TiAl (No. 123), L1_0 phase under (001) equibiaxial tension with the out-of-plane stress relaxed by DFT-r2SCAN (remark: run without spin, though a magnetic state lies lower at the highest stress; past the first instability in r2SCAN) => shortest interatomic distance d(Ti–Al) at the highest stress for pairs that were neighbours before straining 2.82 Å, maximum Ti–Al bond length at peak stress (bonds as defined in the unstrained crystal) 2.82 Å